Calculated properties

Formula	Symmetry	System	Theory	Result
C2H6Hg	P21/c	at a pressure of 2 GPa	r2SCAN+D3(BJ)	maximum first-shell bond length around mercury 2.098 Å; dilatation ΔV/V -13.60 %
Cd2HgS2Te	Cm	at a pressure of 2 GPa	HSE06 hybrid DFT	maximum first-shell bond length around mercury 2.777 Å; dilatation ΔV/V -3.519 %
Cd2Hg2ZnSe3S2	Cm	(100) in-plane biaxial strain of +2%	HSE06 hybrid DFT	maximum first-shell bond length around mercury 2.696 Å; out-of-plane strain normal to (100) -1.981 %
Cd3HgS4	Amm2	(010) in-plane biaxial strain of -0.75%	HSE06 hybrid DFT	maximum first-shell bond length around mercury 2.617 Å; out-of-plane strain normal to (010) 0.899 %
Pb2Sn3HgTe6	C2/m	-0.8% uniaxial deformation along [010]	r2SCAN meta-GGA	maximum first-shell bond length around mercury 3.299 Å; average strain perpendicular to the loading direction 0.275 %
C16H10HgN4O2	P-1	at a pressure of 2 GPa	r2SCAN+D3(BJ)	maximum first-shell bond length around mercury 2.044 Å; dilatation ΔV/V -9.078 %